We ran r²SCAN on Ca1 In3 La5 in P6̄2m and found that its 5d orbital population per La atom (occupied states) is 2.2, its occupied La 5d band center relative to the Fermi level is -1.23 eV, its 4f orbital population per La atom (occupied states) is 0.1, its occupied La 4f band center relative to the Fermi level is -0.77 eV, its 5s orbital population per In atom (occupied states) is 1.2 and its occupied In 5s band center relative to the Fermi level is -5.13 eV.